{"formula": "orthorhombic ordered TiAuAl₁.₅Ga₀.₅", "sg": "Fmmm, #69", "xc": "PBEsol+DMFT", "computed band gap [eV]": 0.00}
{"formula": "SmAsSe", "sg": "P4/nmm", "case": "-1.2% biaxial strain in the (001) plane", "xc": "GGA-PBEsol", "computed band gap [eV]": 0.00}
{"formula": "ZnAsP", "sg": "P3m1", "xc": "HSE", "computed band gap [eV]": 0.00}
{"formula": "monoclinic C₆H₄BrNO₃", "sg": "P2₁/c, #14", "case": "at 1 GPa", "xc": "r2SCAN+D3(BJ)", "computed band gap [eV]": 1.61}
{"formula": "hexagonal ScAgGa", "sg": "P6̄2m, #189", "xc": "r²SCAN", "computed band gap [eV]": 0.00}
{"formula": "triclinic C₅H₃ClN₂O₂", "sg": "P1, #1", "case": "at 2 GPa", "xc": "MGGAC", "computed band gap [eV]": 2.87}
{"formula": "Pb2Sn4Zn2SeS7", "sg": "P1", "xc": "r²SCAN", "computed band gap [eV]": 1.27}
{"formula": "SrGa2", "sg": "P6/mmm", "case": "+4.5% uniaxial strain along [1-100], other dimensions held", "xc": "GGA-PBEsol", "computed band gap [eV]": 0.00}
{"formula": "tetragonal magnesium orthogermanate", "sg": "I4̄2d, #122", "case": "(001) biaxial strain, ε_∥ = +3%, ε_⊥ = 0", "xc": "r²SCAN", "computed band gap [eV]": 3.67, "lab value": "Mg2GeO4 (spinel, Fd-3m): optical gap = 5.1 eV (film, spectroscopic ellipsometry)"}
{"formula": "triclinic niobia", "sg": "P1̄, #2", "xc": "M06", "computed band gap [eV]": 5.21, "lab value": "Nb2O5 (amorphous): band gap = 3.4 eV"}
{"formula": "hexagonal ReFeGe", "sg": "P6₃/mmc, #194", "xc": "r2SCAN+SOC", "computed band gap [eV]": 0.00}
{"formula": "trigonal Ti₃S₄SeTe", "sg": "P3m1, #156", "case": "at 2 GPa", "xc": "rev-vdW-DF2", "computed band gap [eV]": 0.00}
{"formula": "orthorhombic strontium hafnium oxide", "sg": "Cmcm, #63", "xc": "HSEsol", "computed band gap [eV]": 4.88, "lab value": "SrHfO3 (cubic perovskite, Pm-3m): band gap = 6.1 eV"}
{"formula": "Y5O7", "sg": "C2/m", "case": "+4.5% uniaxial strain along [010], other dimensions held", "xc": "WC", "computed band gap [eV]": 0.00}
{"formula": "tetragonal platinum dialuminide", "sg": "I4/mmm, #139", "xc": "mTASK", "computed band gap [eV]": 0.00, "lab value": "PtAl2 (Fm-3m): band gap = 0 eV (a metal, no gap)"}
{"formula": "orthorhombic La₄Ir₃Ge", "sg": "Pmm2, #25", "case": "at 6 GPa", "xc": "LDA", "computed band gap [eV]": 0.00}
{"formula": "rhombohedral ordered Al₀.₅Ga₀.₅", "sg": "R3̄m, #166", "case": "under biaxial strain of -1.5% in the (0001) plane", "xc": "GW (G0W0 from PBE)", "computed band gap [eV]": 0.00}
{"formula": "orthorhombic Pd₅ZnAl₂", "sg": "Cmmm, #65", "xc": "HSE", "computed band gap [eV]": 0.00}
{"formula": "pyrochlore bismuth pyrostannate", "xc": "r²SCAN", "computed band gap [eV]": 3.14, "lab value": "Bi2Sn2O7 (phase not stated): optical gap = 2.79 eV (powder, direct-transition Tauc plot, UV-vis diffuse reflectance)"}
{"formula": "tetragonal Ba₂FePtN", "sg": "P4/mmm, #123", "case": "at 4 GPa", "xc": "HSE", "computed band gap [eV]": 0.00}
{"formula": "Zr3Ir2Cu", "sg": "P4/mmm", "xc": "vdW-DF-cx", "computed band gap [eV]": 0.00}
{"formula": "tetragonal Sr₆CTeCl₆", "sg": "P4/mmm, #123", "case": "lattice fixed to that of Ca₆CTeCl₆", "xc": "HSE", "computed band gap [eV]": 0.00}
{"formula": "trigonal NbW₂S₅Se", "sg": "P3m1, #156", "xc": "r2SCAN-L", "computed band gap [eV]": 0.00}
{"formula": "orthorhombic Sr₃Cu₂O₅", "sg": "Immm, #71", "xc": "GGA-PBEsol", "computed band gap [eV]": 0.00}